Computed values

NH₃(a) → NH₂(a) + H(a) on the Ru(0001) surface with a preadsorbed oxygen density of 11.8 atoms/nm², 1.02 nm² of surface per periodic cell; harmonic transition-state theory on optB88-vdW//rev-vdW-DF2 (remark: the same calculation in rev-vdW-DF2 missed its lab check on clean surfaces' barriers); 200 °C forward rate constant, log10(k/s⁻¹): -5.6; 300 °C forward rate constant, log10(k/s⁻¹): -2.3; 400 °C forward rate constant, log10(k/s⁻¹): 0.1; log10 of the reverse reaction rate per site in s⁻¹ at unit coverages and 300 °C: 9.6
formation of adsorbed Cp and H from adsorbed cyclopentadiene on the NiSi₂(111) slab terminated by silicon; harmonic transition-state theory on RPBE//rev-vdW-DF2; 200 °C forward rate constant, log10(k/s⁻¹): 3.3; 300 °C forward rate constant, log10(k/s⁻¹): 5.2; 400 °C forward rate constant, log10(k/s⁻¹): 6.6; log10 of the reverse reaction rate per site in s⁻¹ at unit coverages and 300 °C: 4.9; log10 of the probability of reaction per surface impingement from the gas at 300 °C: -9.7
reaction AlH(iPr-amd)* → AlH* + iPr-amd* on Cu(111), iPr-amd: N,N'-diisopropylacetamidinate; harmonic transition-state theory on r2SCAN+rVV10//rev-vdW-DF2 (remark: the same calculation in rev-vdW-DF2 missed its lab check on barriers; DFT didn't follow the whole path); 200 °C forward rate constant, log10(k/s⁻¹): -4.6; 300 °C forward rate constant, log10(k/s⁻¹): -1.7; 400 °C forward rate constant, log10(k/s⁻¹): 0.4; log10 of the reverse reaction rate per site in s⁻¹ at unit coverages and 300 °C: 11.4
reaction Ti(N(CH3)2)2(NH2)* → Ti(N(CH3)2)2(NH)* + H* on N/Ti-terminated TiN(100); harmonic transition-state theory on optB88-vdW//rev-vdW-DF2 (remark: the same calculation in rev-vdW-DF2 missed its lab check on barriers); 200 °C forward rate constant, log10(k/s⁻¹): 3.9; 300 °C forward rate constant, log10(k/s⁻¹): 5.5; 400 °C forward rate constant, log10(k/s⁻¹): 6.6; log10 of the reverse reaction rate per site in s⁻¹ at unit coverages and 300 °C: 5.8
reaction MoO2(acac)* → MoO(acac)* + O* on Mo(111), acac: acetylacetonate; harmonic transition-state theory on optB88-vdW//rev-vdW-DF2 (remark: the same calculation in rev-vdW-DF2 missed its lab check on barriers); 200 °C forward rate constant, log10(k/s⁻¹): 5.0; 300 °C forward rate constant, log10(k/s⁻¹): 6.4; 400 °C forward rate constant, log10(k/s⁻¹): 7.3; log10 of the reverse reaction rate per site in s⁻¹ at unit coverages and 300 °C: 5.5
PH₂(ads) → PH(ads) + H(ads) on NiAl(110) with mixed Al/Ni termination; harmonic transition-state theory on RPBE//rev-vdW-DF2; 200 °C forward rate constant, log10(k/s⁻¹): 10.5; 300 °C forward rate constant, log10(k/s⁻¹): 11.0; 400 °C forward rate constant, log10(k/s⁻¹): 11.3; log10 of the reverse reaction rate per site in s⁻¹ at unit coverages and 300 °C: 7.0
the reaction AlHF2* → AlF2* + H* on Al-terminated RuAl(100); harmonic transition-state theory on RPBE//rev-vdW-DF2; 200 °C forward rate constant, log10(k/s⁻¹): 1.9; 300 °C forward rate constant, log10(k/s⁻¹): 3.9; 400 °C forward rate constant, log10(k/s⁻¹): 5.3; log10 of the reverse reaction rate per site in s⁻¹ at unit coverages and 300 °C: 8.6; log10 of the probability of reaction per surface impingement from the gas at 300 °C: 0.0
dissociation of adsorbed EtCpH into adsorbed EtCp and H on Ni(111), EtCpH: 1-ethylcyclopentadiene; harmonic transition-state theory on RPBE//rev-vdW-DF2; 200 °C forward rate constant, log10(k/s⁻¹): 10.4; 300 °C forward rate constant, log10(k/s⁻¹): 10.9; 400 °C forward rate constant, log10(k/s⁻¹): 11.3; log10 of the reverse reaction rate per site in s⁻¹ at unit coverages and 300 °C: 4.4; log10 of the probability of reaction per surface impingement from the gas at 300 °C: -8.0
elementary step *C₂H₂ → *CHC + *H on the Ni/Si-terminated (010) facet of NiSi in the cell setting with b < a < c; harmonic transition-state theory on RPBE//rev-vdW-DF2; 200 °C forward rate constant, log10(k/s⁻¹): -1.5; 300 °C forward rate constant, log10(k/s⁻¹): 1.1; 400 °C forward rate constant, log10(k/s⁻¹): 3.0; log10 of the reverse reaction rate per site in s⁻¹ at unit coverages and 300 °C: 6.5; log10 of the probability of reaction per surface impingement from the gas at 300 °C: 0.0
the reaction Ir(C2H4)2(Cp)* + O* → Ir(cyclo[CCHCHCHCH])(C2H4)2* + OH* on Ir(211); harmonic transition-state theory on RPBE//rev-vdW-DF2; log10 of the forward rate coefficient in s⁻¹ per surface site at 200 °C, for unit coverages of the reactants: 7.5; log10 of the forward rate coefficient in s⁻¹ per surface site at 300 °C, for unit coverages of the reactants: 8.6; log10 of the forward rate coefficient in s⁻¹ per surface site at 400 °C, for unit coverages of the reactants: 9.4; log10 of the reverse reaction rate per site in s⁻¹ at unit coverages and 300 °C: -9.5
the reaction SiF3I* → SiF3* + I* on Si-terminated tetragonal WSi2(112); harmonic transition-state theory on RPBE//rev-vdW-DF2 (remark: the reactant is unbound in this method, so this means little); 200 °C forward rate constant, log10(k/s⁻¹): 8.0; 300 °C forward rate constant, log10(k/s⁻¹): 8.7; 400 °C forward rate constant, log10(k/s⁻¹): 9.3
reaction AlH2(Cp)* → AlH2* + (Cp)* on Al-terminated Al3Ta(110); harmonic transition-state theory on rev-vdW-DF2 (remark: this method missed its lab check on barriers); 200 °C forward rate constant, log10(k/s⁻¹): 3.8; 300 °C forward rate constant, log10(k/s⁻¹): 5.5; 400 °C forward rate constant, log10(k/s⁻¹): 6.6; log10 of the reverse reaction rate per site in s⁻¹ at unit coverages and 300 °C: 10.4; log10 of the probability of reaction per surface impingement from the gas at 300 °C: 0.0